First-principles data

As₆Be₄NSbSi₄ (space group P1, no. 1)
functional: WC
remark: doubtful: it includes the strain energy of another functional's geometry
mixing energy relative to Be₂Si₂NAs₃ and Be₂Si₂SbAs₃ in the C2 structure: 68.86 meV atom⁻¹